First-principles data

According to r2SCAN, GaMgON (space group Pca2_1) has a net moment of 0.00 μB/atom. At the r2SCAN+U level, Fe10OF19 (space group Amm2) shows a net moment of 0.03 μB/atom. At the HSE06 level, Cu2CdSiSe2S2 (space group Pmn21) shows a net moment of 0.00 μB/atom. At the r2SCAN+rVV10 level, CuY2Ge4 (space group Amm2) shows a net moment of 0.00 μB/atom. At the r2SCAN level, Er2EuS4 (space group Pnma) (remark: 4f moments left out; the magnetic order is undecided) shows a net moment of 0.00 μB/atom. According to r2SCAN, TiRb4O4 (space group P-1) has a net moment of 0.00 μB/atom. At the r2SCAN+rVV10 level, SmO3H3 (space group P6_3/m) (remark: 4f moments left out) shows a net moment of 0.00 μB/atom. According to r2SCAN, Ti2GeH (space group I4/mcm) has a net moment of 0.00 μB/atom. At the r2SCAN+rVV10 level, Sn4Pd2Sr (space group Cmcm) shows a net moment of 0.00 μB/atom. According to r2SCAN, LiLa(CN2)2 (space group P21/m) has a net moment of 0.00 μB/atom. According to r2SCAN+rVV10, Pb2PoTe (space group R-3m) has a net moment of 0.00 μB/atom. At the r2SCAN level, Sc5Ni2Bi (space group I4/mcm) (remark: the magnetic order is undecided) shows a net moment of 0.14 μB/atom. At the r2SCAN+rVV10 level, AlGaZnS4 (space group I-4) shows a net moment of 0.00 μB/atom. At the r2SCAN level, NbCsN2 (space group Fd-3m) shows a net moment of 0.00 μB/atom. At the r2SCAN+rVV10 level, LiI (space group P6_3/mmc) shows a net moment of 0.00 μB/atom. According to r2SCAN, Sr2MnRuO6 (space group I4/m) (remark: the magnetic order is undecided) has a net moment of 0.00 μB/atom. At the vdW-DF3-opt2 level, Rb2Zn2O3 (space group P21/c) shows a net moment of 0.00 μB/atom. According to r2SCAN+rVV10, CaSr8Ba4 (space group R-3m) has a net moment of 0.00 μB/atom. According to r2SCAN+U, AlCo2Na3O6 (space group C2/m) has a net moment of 0.00 μB/atom. At the PBEsol level, Ti2Si (space group I4/mmm) shows a net moment of 0.00 μB/atom. At the r2SCAN level, Ru2Ge (space group Pnma) shows a net moment of 0.00 μB/atom. At the r2SCAN level, LaMg4Cu (space group P-62m) shows a net moment of 0.00 μB/atom. At the r2SCAN level, Sn2Li2Se3 (space group C2/m) shows a net moment of 0.00 μB/atom. According to r2SCAN, AgCaBa (space group P2_1/c) has a net moment of 0.00 μB/atom.